DFT results

formula & case & functional & density of states within about 0.2 eV of the Fermi level [states/eV per atom] \\
\hline
L12 GeNi$_3$ & (1 1 1) face, 8.1-Å-thick slab & r²SCAN & 1.189 \\
As$_4$Nb$_5$Pd$_4$ & (110) thin film, roughly 7 Å in thickness, outermost Pd sites occupied by Pt & GGA-PBEsol & 0.519 \\